Simulation summary

| Compound | Space group | System | Method | Remark | Result |
|---|---|---|---|---|---|
| RuIrCo3 (010) | Imm2, No. 44 | 3.5 Å film | BEEF-vdW | - | density of states within about 0.2 eV of the Fermi energy 1.543 states/eV per atom; spin polarisation in the vicinity of the Fermi level -25.39 %; maximum spin magnetic moment on a single atom 1.631 Bohr magnetons |
| Ru2RhPt | P4mm | - | GGA-PBEsol | - | density of states within about 0.2 eV of the Fermi energy 1.072 states/eV per atom; mean Fermi velocity ⟨v_F⟩ 4.910 10⁵ m/s; G_H 181.4 GPa; polycrystalline Young's modulus (Hill) 457.1 GPa; c11 620.2 GPa; c12 121.3 GPa |
| LaPdIn2 | - | (001) film, about 11 Å thick, with Cd for the outermost In | r²SCAN | doubtful | density of states within about 0.2 eV of the Fermi energy 0.651 states/eV per atom |
| PtAgCu5Al (11-20) | R3m, No. 160 | 10.4 Å film | HSE | - | density of states within about 0.2 eV of the Fermi energy 0.258 states/eV per atom |
| Mo4BSi | P4/mcc | (110) surface, 8.1 Å film | r²SCAN | - | density of states within about 0.2 eV of the Fermi energy 0.777 states/eV per atom |
| Nb3VN4 | P3m1, No. 156 | - | HSE12+SOC | - | density of states within about 0.2 eV of the Fermi energy 0.155 states/eV per atom |
| Sc2Ti2Sn2O | I4/mmm | - | HISS | - | density of states within about 0.2 eV of the Fermi energy 0.813 states/eV per atom |
| NiCu2Sn4 (001) | C2/m, No. 12 | 15.4 Å film | HSE | - | density of states within about 0.2 eV of the Fermi energy 0.313 states/eV per atom |
| Ca2Pd3 | Cmce, No. 64 | - | r2SCAN+rVV10 | - | density of states within about 0.2 eV of the Fermi energy 0.268 states/eV per atom |
| Cr2FeAl (110) | F-43m, No. 216 | 4.0 Å film | GGA-PBEsol | doubtful | density of states within about 0.2 eV of the Fermi energy 0.938 states/eV per atom; spin polarisation in the vicinity of the Fermi level -14.35 %; maximum spin magnetic moment on a single atom 2.086 Bohr magnetons |
| MgRh4Zn3 | R-3m | (11-20) surface, 8.5 Å film | HSE | doubtful | density of states within about 0.2 eV of the Fermi energy 0.456 states/eV per atom |
| VIr3 (10-10) | P63/mmc, No. 194 | 9.4 Å film | MS-B86bl | - | density of states within about 0.2 eV of the Fermi energy 0.749 states/eV per atom |